Simulation summary

Within PBEsol on HSE06 bands + SOC, InBPSb (R3m, #160) (under uniaxial strain of -1.5% in the [0001] direction) is found to have an orientation-averaged electron mobility at room temperature of 287.3 cm²/Vs, a μn (∥ stress, 300 K) of 260.0 cm²/Vs, an average electron mobility perpendicular to the stress at room temperature of 300.9 cm²/Vs, a μp at room temperature (isotropic average) of 1124 cm²/Vs and an average μh normal to the stress axis at room temperature of 1486 cm²/Vs.

Rb2MgThSe4 (P2/m, #10) was studied in GGA-PBEsol, where its bulk elastic modulus equals 37 GPa.

Within r2SCAN+rVV10, Sc2Hf2BiSb (I4mm, #107) is found to have a volume per atom of 23 Å^3/atom.

Within GGA-PBEsol, Ba2AuCu2 (R-3m, #166) is found to have a c11 of 56.51 GPa, a c12 of 42.68 GPa, a c13 of 1.86 GPa, a c33 of 28.34 GPa, a c44 of -6.63 GPa and a ħω_p (directional average) of 2.997 eV.

NH4I (Imm2) (on the lattice of NH4At) was studied in r2SCAN+D3(BJ)-ATM, where its calculated energy band gap equals 4.3 eV.

B2PAs (I-42d, #122) (under uniaxial strain of -4.5% in the [110] direction) was studied in r²SCAN, where its calculated smallest direct gap equals 0.976 eV.

ordered In0.75Al0.25Sb0.75As0.25 (Pmm2, #25) was studied in vdW-DF3-opt1, where its volume per atom equals 32 Å^3/atom.

LaGeTaO6 (P-31c, #163) was studied in MACE-MPA-0 (machine-learned potential), where its volume per atom equals 13 Å^3/atom.

Within GGA-PBEsol, TaAu4 (C2/m, #12) is found to have an average distance from the Ta site to its 12 nearest neighbors of 2.869 Å.

Within HSE, YNi3Cu2 (P6/mmm, #191) ((0001) in-plane biaxial strain of +1.5%, no out-of-plane cell relaxation) is found to have a lowest ω_opt(Γ) (< 0 if imaginary) of 39.53 1/cm.

Within GW (G₀W₀@HSE06), ordered InP0.6As0.2Sb0.2 (Cm, #8) is found to have a calculated energy band gap of 0.8 eV.

TaPtSe3Te (Cm, #8) ((100) in-plane biaxial strain of -3.6%, no out-of-plane cell relaxation) was studied in rVV10, where its E_strain equals 29.28 meV atom⁻¹ and its direction-averaged in-plane stress σip (positive for tension) equals -5.862 GPa.